According to r2SCAN, NiAs2O4 [P42/mbc, no. 135] has a ΔH_f of -1.27 eV/atom. According to r2SCAN+rVV10, ordered Cd1.5Zn3.5Cl8 [P-1, no. 2] has a ΔH_f of -1.28 eV/atom. At the r2SCAN level, Al2HfGe2 [P-3m1, no. 164] shows a ΔH_f of -0.15 eV/atom. At the r2SCAN+rVV10 level, AlGa3Cu4Te8 [P-4, no. 81] shows a ΔH_f of -0.34 eV/atom.